When AlInLaY (No. 99) is calculated with r²SCAN, the compression modulus is 57 GPa.
When PtRhSe4 (P2/m) is calculated with r2SCAN+rVV10, the compression modulus is 68 GPa.